DFT results

r2SCAN + SOC run on monoclinic Nb₄MnRu₅ [C2/m, monoclinic] finished: anisotropy constant K = 0.30 MJ/m³, MAE = 0.29 meV per magnetic atom, anisotropy field = 3.5 T, κ (magnetic hardness) = 2.90, BH_max limit = 9 kJ/m³, spin magnetisation = 0.21 T
DFT-r2SCAN run on LiCuNp2O2Te2 [P-4m2] finished: hole effective mass in the ab plane = 4.7 m₀
DFT-r2SCAN run on orthorhombic ZnBeSe₂ [Pna2₁, orthorhombic] finished: stiffness matrix element C44 = 34.7 GPa, stiffness matrix element C55 = 33.8 GPa, stiffness matrix element C66 = 40.9 GPa
DFT-r2SCAN run on tetragonal Hf₂WZn [P4/mmm, tetragonal] finished: mean net atomic charge of Hf from Bader analysis = 1.20 e, mean net atomic charge of W from Bader analysis = -1.43 e, mean net atomic charge of Zn from Bader analysis = -0.98 e